| formula | space group | system | functional | remark | result | experiment |
|---|---|---|---|---|---|---|
| strontium orthovanadate (Sr3V2O8) | R-3m, rhombohedral | - | DFT-PBEsol | doubtful | direction-averaged hole mass mh (harmonic mean) 2.015 m0 | - |
| SrLa2Cu3Ag3 | P-62m | -0.8% uniaxial strain along [11-20] | DFT-r2SCAN | - | ⟨ε⊥⟩ 0.353 % | - |
| RbCuGaF6 | P312, trigonal | - | MS-B86bl | - | mean atomic volume 17 Å3/atom | - |
| SnSiTe3 | P-31m, trigonal | +0.75% (0001) biaxial strain | optB88-vdW | - | DOS within ~0.2 eV of EF 0.444 states/eV per atom | - |
| Rh2In2Sn | P-3m1, trigonal | - | DFT-HSE06 | - | calculated band gap 0.0 eV | - |
| Bi2SbS2 | C2/m, monoclinic | +4.5% (001) biaxial strain | DFT-PBEsol | - | mean atomic volume 28 Å3/atom | - |
| HfCo3B2 | P6/mmm, hexagonal | with the lattice vectors of VCo3B2 | OFR2 | - | DOS within ~0.2 eV of EF 0.453 states/eV per atom; largest single-site spin moment (m_max) 0.001 μB | - |
| Ca2IrRhZn4 | Amm2, orthorhombic | - | PET-OMAD-S (machine-learned potential) | - | ΔHf -0.4 eV/atom | - |
| AuCuO | Cmcm, orthorhombic | - | SOGGA11 | doubtful: the gap is so narrow that the bands may be crossed or inverted | calculated band gap 0.1 eV | - |
| Cu2HfTe3 | C2/m, monoclinic | -3.6% axial strain along [100] at fixed cross-section | DFT-r2SCAN | - | ΔE vs. the undeformed cell 10.36 meV per atom; tension-positive uniaxial stress -3.725 GPa | - |
| MgPd4Zn3 | P4/mmm, tetragonal | - | r2SCAN+rVV10 | doubtful: it includes the strain energy of another functional's geometry | ΔHf -0.6 eV/atom | - |
| Ag7Cu | C2/m, monoclinic | - | DFT-r2SCAN | - | ΔHf 0.0 eV/atom | - |
| CoPt | P-3m1, trigonal | - | TASK | - | net magnetic moment μ 1.2 μB/atom | CoPt (tetragonal, P4/mmm): saturation moment per atom 1.18 μB (low temperature) |
| La4Al2O | I4/mmm, tetragonal | - | DFT-HSE06 | - | mean atomic volume 29 Å3/atom | - |
| Ni7SnAl4 | P-3m1, trigonal | - | DFT-r2SCAN | - | mean atomic volume 12 Å3/atom | - |
| GaAlSb2 | P3m1, trigonal | - | evGW0@r2SCAN | - | calculated band gap 1.1 eV | - |